monoclinic ordered W0.5Mo0.5GeSi(100) surface (C2/m, #12), 4.0 Å thick film / PBE / E_vac − E_F: 4.46 eV
cubic W(111) surface (Im-3m, #229), 4.6 Å thick film / r2SCAN / E_vac − E_F: 3.98 eV [observed: work function 4.6 eV ((111) face, clean substrate before CO adsorption)]
epsilon-FeSi-type NiSi(001) surface, 4.5 Å thick film / PBEsol / E_vac − E_F: 4.75 eV [observed: NiSi (Pnma): work function 4.7 eV]
SrLaBi (I4/mmm), (100) surface, 4.9 Å film / PBE / E_vac − E_F: 2.73 eV
orthorhombic NbTiSi4(010) surface (Amm2, #38), 5.3 Å thick film / PBE / E_vac − E_F: 4.53 eV
orthorhombic ordered PdGe0.5Si0.5(100) surface (Pmn2_1, #31), 7.0 Å thick film / PBE / E_vac − E_F: 4.53 eV
C14 Mn2Zr(10-10) surface (P6_3/mmc, #194), 4.2 Å thick film / PBEsol / E_vac − E_F: 3.56 eV
tetragonal NbTiO4(100) surface (I-4m2, #119), 7.8 Å thick film / WC / E_vac − E_F: 3.81 eV